crystal; space group; case; functional; remark; result
Li3UO4 (lithium uranium oxide); I4/mmm; -; r2SCAN; -; net moment 0.12 μB per atom
TaVW2C3; R3m; -; PET-OMat-S (machine-learned potential); -; bulk modulus 286 GPa
Ca-Mg-Co compound CaMgCo4; F-43m; under uniaxial strain of +0.75% in the [001] direction; PBEsol+DMFT; -; calculated band gap 0.00 eV
Mn2CoGe (manganese cobalt germanide); P4/mmm; biaxially strained by +3% in the (001) plane, cell otherwise fixed; HSE12; doubtful: it relaxed to a cell whose proportions differ from the given one's by over 8%; "density of states within about 0.2 eV of the Fermi level 0.192 states/eV per atom; spin polarisation near the Fermi level 22.44 %; largest spin moment on one atom 4.396 μB; energy relative to the unstrained cell 16.43 meV/atom; mean in-plane stress, positive in tension 5.379 GPa"
ordered Hf0.5Zr0.25Ti0.25O2; P-42m; -1% equibiaxial strain in (001); PBEsol; -; "lattice constant a 4.976 Å; lattice constant c 5.073 Å; density 8.251 g/cm³; mean distance to the nearest neighbour 1.980 Å; shortest distance from Zr to its first shell of neighbours 2.112 Å; longest distance from Zr to its first shell of neighbours 2.267 Å"
Sr2Ti2As2OF2; I4/mmm; -; r2SCAN; -; energy of formation -2.65 eV per atom
InAl11O17 (indium aluminum oxide); P63/mmc; -1% equibiaxial strain in (10-10); r2SCAN+rVV10; -; "energy relative to the unstrained cell 2.279 meV/atom; mean in-plane stress, positive in tension -3.478 GPa"
TiSn3S8 (titanium tin sulfide); P3m1; under uniaxial strain of -1% in the [1-100] direction; PBEsol+DMFT; -; calculated band gap 0.71 eV
Li2YLuS4; I-4m2; -; SCAN; -; volume 19.9 Å³ per atom
MnRh2S4 (manganese rhodium sulfide); Fd-3m; -; DD-r2SCANH; -; "calculated smallest direct gap 1.311 eV; largest spin moment on one atom 4.276 μB"
Ba3Ta2CrO9; P-3m1; +1% uniaxial strain along [0001]; PBEsol; -; net moment 0.13 μB per atom
cubic perovskite CsMnCl3; -; -; SCAN; -; net moment 0.00 μB per atom
CoNiGeSi; Pm; biaxially strained by +1% in the (001) plane, cell otherwise fixed; r2SCAN; -; "mean distance to the nearest neighbour 2.294 Å; shortest distance from Si to its first shell of neighbours 2.252 Å; longest distance from Si to its first shell of neighbours 2.391 Å"
MgCd3S2TeSe; Pm; -; PET-OMat-S (machine-learned potential); -; "shear modulus (Hill average) 15.33 GPa; Young's modulus (Hill average) 41.28 GPa; Poisson's ratio (Hill average) 0.347; longitudinal speed of sound in a polycrystal 3.779 km/s; transverse speed of sound in a polycrystal 1.830 km/s; elastic Debye temperature 200.1 K"
Nb-W-Ag-Al compound NbW2AgAl5; C2; -1% equibiaxial strain in (100); PBEsol; doubtful: it relaxed to a cell whose proportions differ from the given one's by over 8%; "density of states within about 0.2 eV of the Fermi level 0.550 states/eV per atom; energy relative to the unstrained cell 1.760 meV/atom; mean in-plane stress, positive in tension -1.732 GPa"
Mg-In-Sn compound Mg4In3Sn; P4/mmm; -; PBEsol; -; volume 22.5 Å³ per atom